First-principles data

| Formula | Symmetry | Case | Method | Remark | Result |
|---|---|---|---|---|---|
| individual B atom on the (0001) surface of Ru | - | - | r2SCAN+rVV10 | this method missed its lab check on barriers | lowest-barrier direction's hop activation energy 0.526 eV |
| *SiI₂N(C(CH₃)(NCH₃))(CH₃) → *Me-amd + *SiI₂ on NiSi(111) (Ni/Si-term.) | - | Me-amd: N,N'-dimethylacetamidinate | optB88-vdW//rev-vdW-DF2 | not checked against measurements; the surface itself rearranges; a bond is so stretched that an adsorbate may be little more than its pieces | reaction energy with each species adsorbed separately -0.30 eV |
| the gas-phase reaction CuCp(C2H4) → CuCp + C2H4 | - | - | a collision-limit estimate on PBE0-D3(BJ) | not checked against measurements | upper bound on log10(k∞/s⁻¹) at 200 °C -2.8; upper bound on log10(k∞/s⁻¹) at 300 °C 0.6; upper bound on log10(k∞/s⁻¹) at 400 °C 3.1 |
| C2H4 adsorbed on Ir(111) precovered with 9.7 Zn per nm² | - | 1.03 nm² cell | RPBE//rev-vdW-DF2 | the same calculation in rev-vdW-DF2 missed its lab check on clean surfaces | ΔE_ads (negative for stable adsorption) 0.02 eV; ΔE_ads relative to the clean surface (positive = weaker adsorption) 0.63 eV |
| monoclinic gallium(III) oxide | - | N–C complex (N_O–C_O), charge 0, spin 1/2, on the O site with 3 Ga at a mean 1.87 Å and the O site with 3 Ga at a mean 1.87 Å, about Cs symmetry, nucleus: Ga with 4 O at 1.84 to 1.87 Å, 4.75 Å from the atom with the most spin, mean of 2 alike | PBEsol on HSE06 geometries | this charge is never the stable one; the isotropic part lacks core polarization | isotropic hyperfine parameter a(⁶⁹Ga) 18.3 MHz; dipolar hyperfine coupling T(⁶⁹Ga) (A∥ = A_iso + 2T) 1.74 MHz |
| MoH* + * → Mo* + H* on Si-terminated Mo₃Si(110), with * a surface site | - | - | optB88-vdW//rev-vdW-DF2 | this method puts whole depositions too far uphill | reaction energy with each species adsorbed separately 0.37 eV |
| an isolated pair of neutral Ne and Ba atoms | - | lowest electronic state found, relative to the separate atoms | scalar-relativistic r2SCAN | not checked against measurements | pair interaction energy at an interatomic distance of 0.6 Å 622.0 eV; pair interaction energy at an interatomic distance of 0.7 Å 384.8 eV; pair interaction energy at an interatomic distance of 0.8 Å 236.0 eV; pair interaction energy at an interatomic distance of 0.9 Å 145.9 eV; pair interaction energy at an interatomic distance of 1 Å 92.55 eV; pair interaction energy at an interatomic distance of 1.1 Å 60.80 eV |
| the reaction Al(CH3CH(CH2)CH3)(CH2CHCH2)* → Al(CH2CHCH2)* + CH3CH(CH2)CH3* on Al/Co-terminated CoAl(110) | - | - | rev-vdW-DF2 | this method missed its lab check | ETS − EIS, with the adsorbed reactant as initial state 1.08 eV |
| the gas-phase dissociative ionization e⁻ + PHMe2 → PHMe⁺ + CH3 + 2 e⁻ | - | - | PBE0-D3(BJ)//ωB97X-D3(BJ) | not checked against measurements | thermochemical threshold Eth(0 K) 11.79 eV |
| pair of neutral Sr and Cd atoms in vacuum | - | lowest unrestricted SCF solution located | scalar-relativistic PBE0 | unlike r2SCAN's | net unpaired electron count at an internuclear distance of 2.6 Å 0.00 |
| NiAl | Pm-3m | (3 2 -1) surface, unreconstructed, vicinal to (110) | PBEsol | not checked against measurements | WF 4.6 eV |
| the aqueous oxidation of the Si-H bond of Si(OH)F2-H by peracetic acid | - | 3 further explicit waters, etchant at 1 mol/L, multistep oxidation | r2SCAN-D4/SMD//B3LYP-D4 | this method missed its lab check; in ωB97M-V/SMD it lies below a neighboring minimum, so is no barrier from that side | ΔG‡(TS2, H transfer) measured from the separated reactants at 25 °C 21.1 kJ/mol |
| formation of MoO(SiH₂ClO)Br₂Cl from MoO₂Br₂ and SiH₂Cl₂ via gas-phase addition | - | - | PW6B95-D3(BJ)//ωB97X-D3(BJ) | not checked against measurements | 298 K activation enthalpy for the singlet channel measured from the separated-reactant asymptote 63.2 kJ/mol |
| gaseous BMe2(NH3)⁻ | - | in loosely held pieces, anion of: amminedimethylboron | ωB97M-V//ωB97X-D3(BJ) | the ion is at best metastable | ground-state multiplicity 1 |
| the reaction SiCl4* → SiCl3* + Cl* on Si-terminated IrSi(011) (axes b < a < c) | - | - | r2SCAN+rVV10//rev-vdW-DF2 | not checked against measurements | reaction energy with each species adsorbed separately -1.91 eV |
| amorphous indium zinc oxide with an atomic In:Zn ratio of 1:5 | - | O atom (bonded to 1 In and 3 Zn at 1.94 to 2.13 Å), undefected host, quenched structure no. 2 | LAK on r2SCAN geometries | such values missed their lab check; a learned potential made the glass | ¹⁷O QCC (C_Q) -1.21 MHz |
| amorphous In-Ga-Zn oxide (In:Ga:Zn = 5:1:6) | - | O atom (of a hydroxyl; neighbours Zn at 2.05 Å (which has 4 O), In at 2.10 Å (6 O), In at 2.54 Å (6 O); H at 0.971 Å; 0.97 Å from the defect) at interstitial H (charge +1; as a hydroxyl; nearest metals Zn at 2.2 Å, Zn at 2.5 Å, In at 2.6 Å, In at 2.7 Å and Ga at 2.9 Å) | LAK with a full core hole on r2SCAN geometries | such values missed their lab check; a learned potential made the glass | E_onset(with defect) − E_onset(without defect) for the same atom's O K-edge absorption 2.35 eV; shift in the center of gravity of the O K-edge absorption relative to the same atom without the defect 0.75 eV |
| calcium-doped Hf₀.₅Zr₀.₅O₂ in the polar Pca2_1 phase, Ca on 6.25% of cation sites with compensating V_O on 3.12% of O sites | - | (001) film, εxx = εyy = -2%, single SQS cell (Hf₁₅Zr₁₅Ca₂O₆₂) | HSE06 on r2SCAN+rVV10 geometries | not checked against measurements | calculated band-gap energy (counting any defect levels) 5.2 eV |
| wurtzite gallium nitride | P6₃mc | substitutional Ni impurity at the Ga site (Ni_Ga), charge 0, spin 3/2, about C3v symmetry, nucleus: Ga with 4 N at 1.95 Å, 5.18 Å from the atom with the most spin | r2SCAN on HSE06 geometries | the isotropic part lacks core polarization; in a test radical the isotropic part was over 25% off the all-electron value | isotropic hyperfine parameter a(⁶⁹Ga) -1.72 MHz; dipolar hyperfine coupling T(⁶⁹Ga) (A∥ = A_iso + 2T) 0.02 MHz |
| monoclinic hafnia | - | interstitial Rh atom (Rhᵢ), net spin moment: 1 μB for charge +4, 0 μB for charge +3 | HSE06 | an unsure charge correction | ΔQ (+4/+3) 1.79 amu^½ Å; largest atomic displacement between the +4 and +3 charge states 0.07 Å |
| polar orthorhombic (Pca21) ZrO2 with N on 3.12% of the anion sites and compensating vacancies on 1.56% of the O sites | - | (001) film at -2% biaxial strain, Zr32O61N2 cell, single domain, axis 1 the long one and 3 along the polarization as counted from fluorite | r²SCAN | not checked against measurements | e31 piezoelectric coefficient -0.69 C/m²; e32 piezoelectric coefficient -1.72 C/m²; e15 piezoelectric coefficient -0.02 C/m²; e24 piezoelectric coefficient 0.83 C/m² |
| cubic indium(III) oxide | - | Si–N complex (Si_In–N_O), charge +3, spin 1/2, on the In site with 6 O at a mean 2.19 Å, about C1 symmetry, nucleus: O with 1 N at 1.36 Å and 2 In at 2.31 to 2.35 Å, 1.36 Å from the atom with the most spin | HSE06 | - | ¹⁷O principal hyperfine coupling constant (smallest in magnitude) 12.0 MHz; ¹⁷O A-tensor eigenvalue of intermediate magnitude 16.2 MHz; largest-magnitude principal value of the ¹⁷O hyperfine tensor -92.5 MHz; core spin-polarisation contribution to A_iso(¹⁷O) 28.2 MHz |
| ruthenium aluminide | Pm-3m | interstitial Al (Alᵢ) | PBEsol | the same calculation in r2SCAN missed its lab check on diffusion in compounds; its lowest form is Al on Ru's site plus Ru interstitial; a lower path may exist; uses lower magnetic states in which it wasn't relaxed | migration energy ΔEm 0.27 eV; Ea of diffusion including the defect formation energy, stoichiometric compound at 300 °C 5.83 eV; Esp − E_unrec, saddle point minus unreconstructed defect 0.27 eV |
| dissociative attachment process e + AlCl(NiPr₂) → Cl⁻ + Al(NiPr₂) in the gas phase | - | - | PBE0-D3(BJ)//ωB97X-D3(BJ) | not checked against measurements | thermochemical threshold Eth(0 K) -0.12 eV |